DFT results

At the SCAN+rVV10 level, Hf3N2 [C2/m] shows an average DOS within approximately ±0.4 eV of the Fermi level of 0.309 states/eV per atom.

According to r2SCAN, Ag₃SbO₄ [P4̄3n] (-1% [110] uniaxial strain) has an average DOS within approximately ±0.4 eV of the Fermi level of 0.381 states/eV per atom, an elastic strain energy of 0.107 meV per atom and a uniaxial stress σ (positive in tension) of -0.199 GPa.